Simulation summary

[PET-OMat-S (machine-learned potential)] rock-salt NaCl (Fm-3m), (110) surface, 6.0 Å film: surface energy σ = 0.33 J/m^2; vs experiment: NaCl (Fm-3m): surface energy = 0.3 J/m² (in air, splitting)
[rev-vdW-DF2] (11-20) Al2PAs surface (No. 160), 7.9 Å film: conduction band minimum below the vacuum level = 4.48 eV
[DFT-PBEsol] (001) SnCu2Ag surface (No. 63), 11.0 Å film: surface energy σ = 0.97 J/m^2
[MACE-MPA-0 (machine-learned potential)] MoSSe (No. 156) (remark: doubtful: it includes the strain energy of another functional's geometry): enthalpy of formation = -0.73 eV per atom
[rSCAN] Al3GaPAs3 (No. 38) (remark: doubtful: it includes the strain energy of another functional's geometry): enthalpy of formation = -0.62 eV per atom
[DFT-r2SCAN] stishovite (SiO2) (No. 136), (001) facet, 4.0 Å film: average nearest-neighbor distance ⟨dNN⟩ = 1.651 Å, height difference between the highest and lowest nuclei in the film = 2.925 Å, minimum atomic pair distance r_min = 1.622 Å
[DFT-PBEsol] TaZr2C3 (No. 71): near-Fermi-level density of states (DOS, window half-width ≈ 0.4 eV) = 0.245 states/eV per atom, direction-averaged Drude plasma frequency = 5.419 eV, ⟨ρλ⟩ (orientational average) = 12.34 10⁻¹⁶ Ω m², alloy formation enthalpy from the Fm-3m parent compounds TaC and ZrC = -33.70 meV atom⁻¹
[DFT-PBEsol] hcp Mg, neutral Mg self-interstitial, 36-atom cell, from the pure elements (remark: doubtful): defect formation energy = 2.33 eV
[PBE+D3] covellite CuS (No. 194), Br at the S position (4-fold site), 16.7% Br (remark: doubtful): near-Fermi-level density of states (DOS, window half-width ≈ 0.4 eV) = 0.573 states/eV per atom
[DFT-PBE] (110) TiS2 surface (No. 122), 7.6 Å film: conduction band minimum below the vacuum level = 5.46 eV
[DFT-PBEsol] (11-20) HfSiC2 surface (No. 160), 8.2 Å film: surface energy σ = 1.66 J/m^2
[DFT-r2SCAN] (11-20) hexagonal HfB2 surface, 9.4 Å film: work function φ = 4.30 eV; vs experiment: HfB2 (P6/mmm): work function = 3.85 eV
[DFT-PBE] (11-20) ZrMgN2 surface (No. 166), 8.0 Å film: calculated energy gap = 0.81 eV
[HSEsol] InAl2P3 (P3m1), (11-20) surface, 7.9 Å film: conduction band minimum below the vacuum level = 4.06 eV
[HSE06@PBE] Ag4SeTe (Pc), (010) surface, 8.7 Å film: ionization potential (IP) = 5.35 eV
[DFT-PBE] LiH (Fm-3m), (001) surface, 4.0 Å film: calculated minimum vertical band gap = 3.748 eV